compound & space group & case & theory & remark & computed E_gap [eV] \\
\hline
LaSeCl & Pnma & (100) surface, 15.0 Å film & HISS & - & 2.30 \\
InAlBSb3 & Cm & - & DFT-HSE06 & - & 0.21 \\
AlBP2(100) surface & Pmn2_1, #31 & 8.6 Å slab & r²SCAN+D3(BJ) & - & 1.62 \\
Ta2SnO6 & C2/m, #12 & - & HISS & - & 3.80 \\
Cd4ZnSeTe4 & Cm & (010) surface, 6.7 Å film & DFT (LDA) & - & 1.45 \\
MgGa & Cmcm & - & DFT-HSE06 & - & 0.00 \\
Au5Cu4Ga2(100) surface & C2/m, #12 & 8.5 Å slab & DFT-HSE06 & - & 0.00 \\
Co3Pd3Ni(11-20) surface & R3m, #160 & 5.2 Å slab & DFT-PBEsol & - & 0.00 \\
Cs4RuO4(001) surface & I4/m, #87 & 11.8 Å slab & HSEsol & not the ground state & 1.90 \\
MgPd2Sb(110) surface & Fm-3m, #225 & 4.6 Å slab & HSE03+SOC & - & 0.00 \\
HfZr4N & P-1, #2 & - & DFT-HSE06 & - & 0.00 \\
Mg5PdCu4(110) surface & P4/mmm, #123 & 6.6 Å slab & DFT-r2SCAN & - & 0.00 \\
alpha-sodium cobalt oxide(11-20) surface & - & 4.3 Å slab & DFT-HSE06 & - & 2.75 \\
Sc6Zn5Si & Cmmm, #65 & - & DFT-HSE06 & - & 0.00 \\
HfSi2 & - & (0001) film, about 11 Å thick, with Nb for the outermost Hf & DFT-PBEsol & - & 0.00 \\
Pt (platinum) & - & (10-10)-oriented film, ca. 10 Å thick, outermost platinum exchanged for rhodium & DFT-PBEsol & - & 0.00 \\